We ran DFT (LDA) on tetragonal Zr2P (space group No. 129) and found that its density of states within about 0.4 eV of the Fermi level is 0.600 states/eV per atom. When YAgPb2S4 (space group P2/m) is calculated with hybrid DFT (HSE06) (remark: doubtful), the hole mass (harmonic mean over directions) is 0.440 m_e. We ran TM on cubic MnAlTe (space group No. 216) (remark: not the ground state) and found that its formation energy is 0.5 eV/atom. We ran hybrid DFT (HSE06) on orthorhombic ordered Sc0.5In0.5N (space group No. 59) and found that its calculated band gap is 2.9 eV.